Calculations on a freestanding (011)-oriented Hf<sub>0.5</sub>Zr<sub>0.5</sub>O<sub>2</sub> thin film 6 cation layers thick, cut from the ferroelectric orthorhombic Pca2_1 phase ((1×2) slab polarized along c, alternating planes of hafnium and zirconium, 1 O²⁻ per 75 Å² cell taken from the negative face and placed on the positive face) with r²SCAN+rVV10 (remark: not checked against measurements) yield a mean bond length in cation layer 1 (counted from the polarization's positive face) of 2.080 Å, a mean bond length in cation layer 2 (counted from the polarization's positive face) of 2.153 Å, a mean bond length in cation layer 3 (counted from the polarization's positive face) of 2.144 Å, a mean bond length in cation layer 4 (counted from the polarization's positive face) of 2.121 Å, a mean bond length in cation layer 5 (counted from the polarization's positive face) of 2.137 Å and a mean bond length in cation layer 6 (counted from the polarization's positive face) of 2.062 Å. With r²SCAN+rVV10, we obtain for a vacuum-separated HfO<sub>2</sub> (100) slab containing 2 cation planes and constructed from the nonpolar orthorhombic structure (space group Pbcn) (indexing cell: 4.9 × 5.7 × 5.2 Å, adsorbates: none) (remark: not checked against measurements; the film left that phase as it relaxed, and what it became depends on the search) a mean bond length in cation layer 1 (counted from the surface, mean of both faces) of 2.037 Å. With r²SCAN+rVV10, we obtain for a freestanding (100)-oriented ZrO<sub>2</sub> thin film 2 cation layers thick, cut from the ferroelectric orthorhombic Pca2_1 phase (polar axis [001], H<sub>2</sub>O-covered surfaces (2 H<sub>2</sub>O/26 Å² each)) (remark: not checked against measurements) a mean bond length in cation layer 1 (counted from the surface, mean of both faces) of 2.140 Å.